Computed values

monoclinic ZnNiP₄O₁₂ (C2/c, monoclinic) (at T = 600 K) was studied in r2SCAN+U, where its single-grain lattice thermal conductivity κl (a axis, 100 nm grain) equals 1.3 W m⁻¹ K⁻¹, its b-axis κph within one 100 nm crystallite equals 1.5 W m⁻¹ K⁻¹ and its c-axis κph within one 100 nm crystallite equals 1.3 W m⁻¹ K⁻¹.

RbCr(SO4)2 (P-3) (at 600 K) was studied in r2SCAN+U, where its single-grain lattice thermal conductivity κl (a axis, 100 nm grain) equals 1.7 W m⁻¹ K⁻¹ and its b-axis κph within one 100 nm crystallite equals 1.7 W m⁻¹ K⁻¹.

SnV4O12 (C2) (at 300 K) was studied in DFT (r2SCAN), where its single-grain lattice thermal conductivity κl (a axis, 100 nm grain) equals 1.2 W m⁻¹ K⁻¹, its b-axis κph within one 100 nm crystallite equals 1.1 W m⁻¹ K⁻¹ and its c-axis κph within one 100 nm crystallite equals 1.9 W m⁻¹ K⁻¹.

NASICON-type CdZr₄(PO₄)₆ (at T = 300 K) was studied in DFT (r2SCAN), where its single-grain lattice thermal conductivity κl (a axis, 100 nm grain) equals 1.5 W m⁻¹ K⁻¹ and its b-axis κph within one 100 nm crystallite equals 1.5 W m⁻¹ K⁻¹.

Within r2SCAN+U, Nd2Co(SO4)2(TeO3)2 (P-1) (at 300 K) is found to have a single-grain lattice thermal conductivity κl (a axis, 100 nm grain) of 2.2 W m⁻¹ K⁻¹, a b-axis κph within one 100 nm crystallite of 1.4 W m⁻¹ K⁻¹ and a c-axis κph within one 100 nm crystallite of 1.4 W m⁻¹ K⁻¹.

Within DFT (r2SCAN), rhombohedral SrTi₄(AsO₄)₆ (R3̄, rhombohedral) (at T = 300 K) is found to have a single-grain lattice thermal conductivity κl (a axis, 100 nm grain) of 1.4 W m⁻¹ K⁻¹ and a b-axis κph within one 100 nm crystallite of 1.4 W m⁻¹ K⁻¹.

Within DFT (r2SCAN), orthorhombic Hf(SO₄)₂ (Pnma, orthorhombic) (at T = 300 K) is found to have a b-axis κph within one 100 nm crystallite of 1.6 W m⁻¹ K⁻¹.

Within DFT (r2SCAN), orthorhombic Sm(OH)₂Cl (Pnma, orthorhombic) (at T = 300 K) is found to have a single-grain lattice thermal conductivity κl (a axis, 100 nm grain) of 1.1 W m⁻¹ K⁻¹ and a b-axis κph within one 100 nm crystallite of 6.0 W m⁻¹ K⁻¹.